{"compound": "alpha-MoB2", "method": "GGA-PBEsol", "elastic constant C33 [GPa]": 428.9, "elastic constant C44 [GPa]": 155.5, "ν_H": 0.271, "polycrystalline P-wave velocity [km/s]": 8.559, "shear sound speed (polycrystalline) [km/s]": 4.800, "Debye temperature derived from elastic moduli [K]": 776.0, "experimental value": "MoB2 (phase not stated): Debye temperature = 534 K (calorimetric, low-temperature heat capacity)"}
{"compound": "Nb2WCN2", "space_group": "P3m1, no. 156", "method": "GGA-PBEsol", "elastic constant C33 [GPa]": 822.8, "elastic constant C44 [GPa]": 247.2, "free-carrier plasma energy averaged over all directions [eV]": 1.987, "ħω_p,ab [eV]": 2.277, "Drude ħω_p (c-axis component) [eV]": 1.214, "direction-averaged ρλ [10⁻¹⁶ Ω m²]": 38.19}
{"compound": "LuCo3B2", "space_group": "P6/mmm, no. 191", "method": "GGA-PBEsol", "elastic constant C33 [GPa]": 349.5, "elastic constant C44 [GPa]": 151.7, "highest Γ-point phonon frequency of the simulation cell [1/cm]": 680.3, "ν_H": 0.255, "polycrystalline P-wave velocity [km/s]": 6.456, "shear sound speed (polycrystalline) [km/s]": 3.703}
{"compound": "calcite (CaCO3)", "method": "GGA-PBEsol", "elastic constant C33 [GPa]": 86.52, "elastic constant C44 [GPa]": 34.42, "ν_H": 0.324, "polycrystalline P-wave velocity [km/s]": 6.740, "shear sound speed (polycrystalline) [km/s]": 3.440, "Debye temperature derived from elastic moduli [K]": 499.2, "experimental value": "C33 = 84 GPa (calcite), C44 = 32.69 GPa (calcite, single crystal, 300 K), Poisson's ratio = 0.316 (calcite), longitudinal speed of sound = 6.26 km/s (calcite, isotropic polycrystal average), transverse speed of sound = 3.44 km/s (calcite, isotropic average), Debye temperature = 498.6 K (calcite, single crystal, 298 K, from elastic constants, Hill average from single-crystal elastic constants, ultrasonic pulse)"}
{"compound": "RhAl", "space_group": "P63/mmc, no. 194", "method": "r²SCAN", "elastic constant C33 [GPa]": 355.0, "elastic constant C44 [GPa]": 59.84, "free-carrier plasma energy averaged over all directions [eV]": 6.740, "ħω_p,ab [eV]": 6.021, "Drude ħω_p (c-axis component) [eV]": 7.986, "direction-averaged ρλ [10⁻¹⁶ Ω m²]": 7.521}
{"compound": "YAlN2", "space_group": "P3m1, no. 156", "system": "(0001)-plane biaxial strain: +1.5%", "method": "GGA-PBEsol", "elastic constant C33 [GPa]": 177.4, "elastic constant C44 [GPa]": 45.62, "strain energy [meV/atom]": 2.984, "mean in-plane normal stress in the tension-positive convention [GPa]": 2.313, "ν_H": 0.352, "polycrystalline P-wave velocity [km/s]": 6.725}
{"compound": "Ga2AlN3", "space_group": "I-4m2, no. 119", "system": "(001)-plane biaxial strain: +0.5%", "method": "GGA-PBEsol", "elastic constant C33 [GPa]": 263.1, "elastic constant C44 [GPa]": 158.6, "strain energy [meV/atom]": 0.322, "ν_H": 0.260, "polycrystalline P-wave velocity [km/s]": 8.045, "shear sound speed (polycrystalline) [km/s]": 4.584}
{"compound": "ordered Sc0.5Ga0.5N", "space_group": "R-3m, no. 166", "method": "GGA-PBEsol", "elastic constant C33 [GPa]": 428.9, "elastic constant C44 [GPa]": 84.76, "ν_H": 0.292, "polycrystalline P-wave velocity [km/s]": 7.905, "shear sound speed (polycrystalline) [km/s]": 4.284, "Debye temperature derived from elastic moduli [K]": 654.9}
{"compound": "MgGeN2", "space_group": "R3m, no. 160", "system": "(0001)-plane biaxial strain: -2.4%", "method": "GGA-PBEsol", "elastic constant C33 [GPa]": 336.2, "elastic constant C44 [GPa]": 45.18, "strain energy [meV/atom]": 15.54, "mean in-plane normal stress in the tension-positive convention [GPa]": -8.795, "ν_H": 0.309, "polycrystalline P-wave velocity [km/s]": 7.546}
{"compound": "ordered In0.5Al0.5N", "space_group": "R-3m, no. 166", "system": "fixed ScAlN2 cell", "method": "LDA", "elastic constant C33 [GPa]": 588.4, "elastic constant C44 [GPa]": 177.4, "ν_H": 0.254, "polycrystalline P-wave velocity [km/s]": 8.517, "shear sound speed (polycrystalline) [km/s]": 4.888, "Debye temperature derived from elastic moduli [K]": 764.1}
{"compound": "AgCuAl3", "space_group": "P3m1, no. 156", "method": "r²SCAN", "elastic constant C33 [GPa]": 204.2, "elastic constant C44 [GPa]": 38.91, "free-carrier plasma energy averaged over all directions [eV]": 6.006, "ħω_p,ab [eV]": 6.168, "Drude ħω_p (c-axis component) [eV]": 5.670, "direction-averaged ρλ [10⁻¹⁶ Ω m²]": 14.13}
{"compound": "HfW3Al2C2", "space_group": "P3m1, no. 156", "method": "GGA-PBEsol", "elastic constant C33 [GPa]": 338.0, "elastic constant C44 [GPa]": 152.2, "ν_H": 0.245, "polycrystalline P-wave velocity [km/s]": 5.492, "shear sound speed (polycrystalline) [km/s]": 3.193, "Debye temperature derived from elastic moduli [K]": 440.5}